Calculated properties

CoPd2IrGe8 [C2], at 6 GPa by PBEsol => density of electronic states g(E) within roughly 0.4 eV on either side of the Fermi level 0.292 states/eV per atom